First-principles data

1T-hafnium(IV) selenide [P$\bar{3}$m1] (temperature: 600, bands: hse06, carriers: holes, doping: 19) was studied in strained cells' stresses (r²SCAN+rVV10), where its longitudinal elastic constant c$_l$ (input to AMSET) equals 68 GPa.
Within strained cells' stresses (r²SCAN+rVV10), KPt2Se3 [R-3m] is found to have a longitudinal elastic constant c$_l$ (input to AMSET) of 59 GPa.
the magnesium cadmium telluride Mg$_2$CdTe$_3$ [Imm2] (temperature: 600, bands: hse06, carriers: electrons, doping: 19) was studied in strained cells' stresses (r²SCAN+rVV10), where its longitudinal elastic constant c$_l$ (input to AMSET) equals 57 GPa.
Within strained cells' stresses (r²SCAN+rVV10), the bismuth scandium sulfide Bi$_3$ScS$_6$ [P2$_1$/m] (temperature: 600, bands: hse06, carriers: holes, doping: 19) is found to have a longitudinal elastic constant c$_l$ (input to AMSET) of 81 GPa.